Simulation summary

surface reaction BOC(CH<sub>3</sub>)(CHC(CH<sub>3</sub>)(O))(ads) → acac(ads) + B(ads) on Mo(111), acac: acetylacetonate / r²SCAN+rVV10//rev-vdW-DF2 (remark: the same calculation in rev-vdW-DF2 missed its lab check) / activation energy from the adsorbed reactant 0.89 eV
ZnO (space group P63mc) doped with 1.2×10²¹ cm⁻³ Bi (2.78% of the Zn sublattice), periodically repeated neutral dopants, lattice constants fixed at the undoped r2SCAN values, no SOC / LAK on r²SCAN geometries (remark: the same calculation in HSE06 missed its lab check) / optical bandgap increase with E<sub>F</sub> raised rigidly in the undoped host bands to give the same electron count 1.319 eV / electron effective mass from the plasma frequency (undoped host, rigid bands, same n) 0.469 mₑ / bare plasma energy for the same number of electrons in the rigid bands of the undoped host 1.86 eV
wurtzite GaN [P6<sub>3</sub>mc], complex of a vacant Ga site and an O dopant on a N site, total magnetization (μB): 1 for q = +1, 2 for q = 0 / HISS (remark: the spin is unsure; may be a broken-symmetry spin state; such values missed their lab check) / PL FWHM (0 K, electron capture, initial charge +1) 0.41 eV / PL FWHM (0 K, hole capture, initial charge 0) 0.44 eV
w-AlN, complex of interstitial N and an Y dopant on an Al site, charge +1, spin 1, about C1 symmetry, nucleus: Al with 4 N at 1.81 to 1.86 Å, 1.81 Å from the atom with the most spin / DD-PBE0 on HSE06 geometries / ²⁷Al quadrupolar coupling constant 12.2 MHz / local spin population from Voronoi analysis 0.031 electrons
HCHO adsorbed on the (0001) face of ruthenium after preadsorption of 1.9 C5H4CH3 groups per nm², cell cross-section 1.59 nm^2 / rev-vdW-DF2 / nearest-neighbour C_ads–Ru_surf distance 2.29 Å / nearest-neighbour O_ads–Ru_surf distance 2.06 Å / r<sub>max</sub>(C–H), adsorbate-internal bonds 1.16 Å / internal C-O bond length of the adsorbate 1.34 Å
cubic GaP, Si dopant on a P site, charge -1, atom: P with 4 Ga at 2.34 to 2.37 Å, 3.9 Å from the defect / r2SCAN meta-GGA / net Bader charge on P in the ground state -0.80 e / defect-induced change in the Bader charge on phosphorus 0.00 e
single Pd-for-Co substitution 2.1 Å under the mixed Al–Co termination of CoAl(110) / BEEF-vdW on rescaled rev-vdW-DF2 geometries (remark: the same calculation in rev-vdW-DF2 missed its lab check on pure metals) / incorporation energy of Pd in place of Co with respect to crystalline Pd and ferromagnetic crystalline Co -0.32 eV / ΔE<sub>seg</sub> (this site minus the equivalent site at 4.1 Å depth) -0.28 eV
surface step AlH(CH3)2F* + RuF4* → Ru(CH3)F4* + AlH(CH3)F* on the Al/Ru-terminated (110) face of RuAl / RPBE//rev-vdW-DF2 (remark: only an estimate, as no saddle converged) / E<sub>a</sub> relative to separately adsorbed reactants 1.21 eV
amorphous InGaZnO<sub>4</sub> with 6.9 OH/nm², band of the O-H stretch of hydrogen-bonded OH bonded to two Zn (one mode per cell) at the reacting site before the step O-SiH2(NEt2)* + H2O → O-SiH2(OH)* + HNEt2 (earlier: SiH2(NEt2)2 binds at O-H and loses NEt2 as HNEt2), supercell cross-section 1.2 nm² / DFT (PBEsol) (remark: not checked against measurements; one small patch, and a learned potential made the glass) / surface-normal component of the infrared intensity per cell 17 km/mol
reaction Ir(MeCp)(cod)* → Ir(cyclo[C(CH2)CHCHCHCH])(cod)* + H* on Ir(111) precovered with 5.6 CO per nm², 1.61 nm² cell, cod: 1,5-cyclooctadiene / rev-vdW-DF2 (remark: this method missed its lab check on clean surfaces' barriers; any barrier to entering the layer is left out) / E<sub>a</sub>,app (from the gas-phase reactant) -0.39 eV
isolated Ta adatom on W(211) / transition-state theory on PBEsol (remark: the same calculation in r2SCAN+rVV10 missed its lab check on barriers) / rate constant k<sub>hop</sub>(25 °C) per path, easiest direction 2.3 s⁻¹ / rate constant k<sub>hop</sub>(100 °C) per path, easiest direction 580 s⁻¹ / rate constant k<sub>hop</sub>(250 °C) per path, easiest direction 310000 s⁻¹ / rate constant k<sub>hop</sub>(400 °C) per path, easiest direction 1e+07 s⁻¹
T-phase (P4mm) PbZr<sub>0.5</sub>Ti<sub>0.5</sub>O<sub>3</sub> (001) layer between two grounded Au (001) contacts, 17 cation planes thick, ending in PbO, ordered alloy, fcc Au strained to fit the film, abrupt single-domain model / r²SCAN+rVV10 (remark: not checked against measurements) / second in-plane principal strain ε<sub>2</sub> of the electrode lattice-matched to the film (tension positive) -3.0 % / higher principal epitaxial strain of the electrode on the film (tensile positive) -3.0 %
second transition state in the aqueous cleavage of the Si-Si bond of SiF3-SiH2CH3 (a cluster model of carbon-doped silicon) by F⁻, 3 further explicit waters, etchant at 1 mol/L, associative path; at this point: Si-O forms / B3LYP-D4/C-PCM / distance between the central Si and the leaving Si 2.357 Å / imag. freq. (abs. value) 69 cm-1 / length of the partially formed Si-O bond 2.482 Å / angle of the bond being formed to the leaving-group bond 83 deg
zinc-blende SiGe [F-43m], interstitial W, an ordered alloy, charge +1, spin 1/2, about C3v symmetry, nucleus: Si with 4 Ge at 2.40 to 2.51 Å and 1 W at 2.44 Å, 2.44 Å from the atom with the most spin, mean of 3 alike / r²SCAN on HSE06 geometries (remark: sensitive to the k-mesh; the isotropic part lacks core polarization) / ²⁹Si a<sub>iso</sub> 2.59 MHz / axial component b of the ²⁹Si hyperfine tensor (A∥ = a + 2b) -0.94 MHz
2×1-reconstructed (100) face of germanium with one hydrogen atom chemisorbed on every dimer atom, band of the skeletal bend at N bonded to two C and Hf (mixed with the skeletal bend at Hf bonded to Ge and three N; torsion of CH3 bonded to N; one mode per cell) at the reacting site after the step Ge-H* + Hf(NMe2)4 → Ge-Hf(NMe2)3* + HNMe2, supercell cross-section 1.3 nm² / DFT (PBEsol) (remark: not checked against measurements; the product may have lower forms) / surface-normal component of the infrared intensity per cell 1.0 km/mol
the aqueous conversion of [In(C2HO4)(H2O)5]²⁺ (octahedral, singlet, ligand bound by 1 carboxyl O, protonated at carboxyl O) to [In(C2HO4)(H2O)6]²⁺ (pentagonal bipyramidal, singlet, ligand bound by 1 carboxyl O, protonated at carboxyl O), balanced by liquid water; ligand, in any protonation state: oxalate / ωB97M-V/SMD//B3LYP-D4 with no outer waters (remark: not checked against measurements) / standard Gibbs free energy change at 25 °C 17.6 kJ mol⁻¹
Si(100)-(2×1) surface made up of H–Si–Si–OH dimers with all OH groups on one side of the row, band of the antisymmetric Mo-O stretch of O bonded to Mo (one mode per cell) at the reacting site after the step O-H* + O-MoO2Cl* → (O)2MoO2* + HCl (earlier: MoO2Cl2 binds at O-H and loses Cl as HCl), supercell cross-section 1.2 nm² / DFT (PBEsol) (remark: the product may have lower forms) / harm. freq. 947 cm-1
reactant complex (RC) of the protolysis MoO(OH)<sub>3</sub>Cl(g) + H<sub>2</sub>O(g) → MoO(OH)<sub>4</sub>(g) + HCl(g), spin singlet / PW6B95-D3(BJ)//ωB97X-D3(BJ) (remark: not checked against measurements) / H − H(separated reactants) at 298 K -45.9 kJ mol⁻¹
A-La<sub>2</sub>O<sub>3</sub>, complex of a vacant O site and a Zr dopant on a La site, charge +1, on the O site with 6 La at 2.73 Å, atom: O with 1 Zr at 2.23 Å, 4 La at 2.68 to 2.80 Å and 2 O at 2.78 to 2.80 Å, 2.2 Å from the defect / r²SCAN ΔSCF (remark: such values missed their lab check) / ΔE<sub>B</sub>(O 1s) relative to the same site in the perfect lattice 0.26 eV / O 1s binding energy minus its site-averaged value in the defect-free lattice 0.00 eV / initial-state contribution to the O 1s core-level shift relative to the same site in the perfect crystal 0.28 eV / screening contribution to the O 1s binding-energy shift with respect to the corresponding site in the pristine crystal -0.02 eV
monoclinic HfO<sub>2</sub> with a fluorinated (001) face carrying bridging fluorine at an areal density of 7.6 nm⁻², Cl atom (bonded to Hf of the surface) of reacted HCl (split into Cl (on Hf) and H (on O)), adsorbed at a surface density of 0.95 × 10¹⁴ per cm² / r²SCAN on r²SCAN+rVV10 geometries (remark: one of several forms of this termination; the surface is metastable, as it has a lower form; other products may be lower) / Cl Bader charge (ground state) -0.66 e / net Bader charge of the core-ionized chlorine atom, core-hole charge included 0.08 e / number of electrons gained by the adsorbate on core-hole formation from Bader analysis, which overestimates the charge transfer 0.26
amorphous In-Zn-O with In:Zn = 2:1, H atom (neighbours In at 1.91 Å (which has 3 O), Zn at 1.99 Å (4 O), Zn at 2.07 Å (4 O); nearest O at 2.47 and 2.48 Å) at an O vacancy with one H 3.6 Å away (charge 0; as H on metal; the missing O was bonded to 3 In; the metals nearest to the vacant site are In at 2.0 Å, In at 2.0 Å, In at 2.7 Å, In at 3.4 Å and In at 3.5 Å) / LAK on r²SCAN geometries (remark: a learned potential made the glass; it may ionize in a larger cell; this form is never the stable one in HSE06) / s-like net spin within the atom's PAW radius 0.011 electrons
amorphous In-Zn-O with In:Zn = 1:3, Zn atom (bonded to 4 O at 1.92 to 2.02 Å) (the lower in coupling of 2 such), undefected host, quenched structure no. 6 / HSE06 on r²SCAN geometries (remark: such values missed their lab check; a learned potential made the glass) / C_Q(⁶⁷Zn) 7.6 MHz
Nb-doped α-Ga<sub>2</sub>O<sub>3</sub> (space group R-3c), 1.56% Nb on the Ga sublattice, 6.5×10²⁰ cm⁻³, periodically repeated neutral dopants, lattice constants fixed at the undoped r2SCAN values, no SOC / r2SCAN meta-GGA (remark: not checked against measurements; dopant states pin the Fermi level, so the carrier count is an estimate) / Nb-projected weight of the conduction-band edge 0.2 % / exchange splitting of the conduction band minimum (minority minus majority spin) 0.009 eV
Al- and Mo-codoped o-HfO<sub>2</sub> (Pca2₁), Al at 12.5% and Mo at 6.25% of the cation sublattice, unstressed, one Hf<sub>26</sub>Al<sub>4</sub>Mo<sub>2</sub>O<sub>64</sub> SQS, uniform polarization inversion, SA-type oxygen displacement across the cation planes, Pbcm structure on the path / DFT (PBEsol) (remark: the same calculation in r2SCAN+rVV10 missed its lab check; real films switch at far lower fields) / E<sub>c</sub> (intrinsic, max. path slope, forward) 15.5 MV/cm / backward intrinsic coercive field (maximum-slope estimate from the switching path) 16.3 MV/cm